DFT results

According to r²SCAN+rVV10, a 2-atom Fe cluster on TiN(111), with a full layer of NH in the places of the next N (lowest heaped or upright form) (remark: an idealized termination) has a smallest Fe-Fe separation within the cluster of 2.24 Å, a shortest adsorbate–N(surface) distance of 1.98 Å, a total Bader charge of the cluster of 0.66 e, a Σm_Hirshfeld over the cluster atoms (spin only) of 6.7 μB and a binding energy of the cluster to the surface, relative to the free cluster in the same frozen geometry (positive if bound) of 3.01 eV.